First-principles data

Mg2Cd4BeSe7 in #160 by PET-MAD-S 1.6 (machine-learned potential) -> min. optical phonon freq. at Γ (imag. as negative) 22.27 cm⁻¹
alpha-quartz BeF2 in P3121, +1.5% shear strain between [11-20] and [0001] by DFT-PBE -> min. optical phonon freq. at Γ (imag. as negative) 76.72 cm⁻¹, average high-frequency dielectric constant 1.774, n_∞ (orientational average) 1.332; vs experiment: unstrained BeF2 (amorphous): refractive index 1.275 (at 589 nm)